Zn$_2$Rh$_3$Ta (Cmmm) / DFT (r2SCAN) / reflectance dip wavelength: 570 nm / dip reflectivity R$_{dip}$: 47 %
CoTl$_3$Na$_3$F$_8$ (R$\bar{3}$m) / hybrid DFT (HSE06) / calculated bandgap: 2.49 eV
InB$_4$O$_7$ (Pmn2$_1$) / DFT (r2SCAN) / electron effective mass along b: 5.1 m0 / effective mass of electrons along the crystallographic a axis: 6.5 m0 / c-axis electron effective mass: 14 m0
C$_{12}$H$_{10}$Cl$_2$CsN$_2$O$_4$ (P$\bar{1}$) / r2SCAN+rVV10 / in-plane effective electron mass m*$_e$,∥: 1.2 m0 / electron effective mass for density of states calculations: 4.0 m0 / conduction-band effective DOS at 300 K: 2e+20 cm⁻³ / energy separation to the next conduction band: 1.47 eV / hole effective mass m$_p$*: 4.8 m0 / in-plane effective mass of holes: 3.2 m0
Nb$_2$CuSr$_3$O$_9$ (C2/m) / DFT (r2SCAN) / volume per atom: 12.9 Å³/atom
BaFe2(P2O7)2 (C2/c) / r2SCAN+U shifted to the HSE06 gap / photon energy at which the direct absorption coefficient reaches 1 μm⁻¹: 4.07 eV / calculated energy difference ΔE (absorption onset minus band gap): 0.26 eV / photon energy at which the direct absorption coefficient reaches 10 μm⁻¹: 4.20 eV / direct absorption coefficient at 589 nm: 0.00 per μm / photovoltaic efficiency limit of a 0.5 μm film from direct optical transitions: 0.0 %
In$_2$Au$_2$PdNiZr$_2$ (P$\bar{4}$m2) / DFT (r2SCAN) / zirconium 4d density of states at the Fermi energy per eV per zirconium atom: 0.79 / nickel 3d density of states at the Fermi energy per eV per nickel atom: 0.61 / palladium 4d density of states at the Fermi energy per eV per palladium atom: 0.20 / gold 5d density of states at the Fermi energy per eV per gold atom: 0.11 / indium 5s density of states at the Fermi energy per eV per indium atom: 0.021 / indium 5p density of states at the Fermi energy per eV per indium atom: 0.29
LiMnAs2O7 (P1) / r2SCAN+U / total magnetic moment per atom: 0.00 μB/atom
ZnNa$_3$H$_5$ (I4/mcm) / DFT (r2SCAN) / mean atoms-in-molecules (AIM) basin volume for Na: 9.6 Å^3 / mean atoms-in-molecules (AIM) basin volume for Zn: 16.7 Å^3 / mean atoms-in-molecules (AIM) basin volume for H: 12.9 Å^3
Al$_3$Zn$_2$La$_3$ (Cmcm) / DFT (r2SCAN) / (ρλ)_max (worst transport axis): 68.2 ×10⁻¹⁶ Ω m²
Tl$_2$Mn(SO$_4$)$_2$·6H$_2$O (P2$_1$/c) / r2SCAN+U+rVV10 / volume per atom: 10.8 Å³/atom
Ag$_2$O$_5$S (C2/m) / hybrid DFT (HSE06) / calculated bandgap: 0.58 eV